Simulation summary

## orthorhombic BaAg8(013) surface (No. 44)
r²SCAN results
E_surf: 0.71 J m⁻²

## tetragonal K4ZnMnV4O14 (No. 81)
r2SCAN+U results
remark: the magnetic order is undecided
largest atomic magnetic moment: 4.01 μB
saturation magnetic polarisation J_s: 0.14 T
E(lowest non-FM order) − E(FM): 0.0 meV per magnetic atom

## orthorhombic RbLi3Lu2O5(001) surface (No. 63)
r²SCAN results
E_surf: 0.76 J m⁻²

## triclinic SiPO3N (No. 1)
GW (G0W0@r2SCAN) results
calculated energy band gap: 8.58 eV

## AgSb3 (R-3m), (10-17) surface
r2SCAN+rVV10 results
remark: perhaps lowered by a distortion
E_surf: 0.56 J m⁻²

## Y4Ni3ZrO14 (R-3m), temperature: 300
HSE06 results
component of the lattice thermal conductivity tensor along c at 300 K (DFT-HSE06, BTE): 3.24 W/m·K

## monoclinic AgNpO4 (No. 14)
HSE06 results
calculated energy band gap: 2.51 eV

## Y2B5 (P21/c)
r²SCAN results
r2SCAN full-QHA average linear CTE at 300 K: 5.9 ppm/K
percentage of the positive CTE contribution offset by negative-Grüneisen modes at 300 K (r2SCAN): 0.00 %
mean thermal pressure coefficient over 300–1000 K (r2SCAN): 2.85 MPa/K

## trigonal Sc2Mg14N3 (No. 164)
PBEsol results
E_f: -0.52 eV/atom

## GdYH2O2 (Pmc21)
HSE06 results
calculated energy band gap: 3.88 eV

## orthorhombic MgNiO2 (No. 74)
r2SCAN+U results
Λ_50 (r2SCAN+U phonon BTE, 300 K): 493.3 nm
r2SCAN+U BTE 4ph share of heat-carrying phonon scattering at T = 300 K: 4.6 %

## monoclinic AgSi2As3 (No. 9)
r²SCAN results
V/N: 22.2 A^3/atom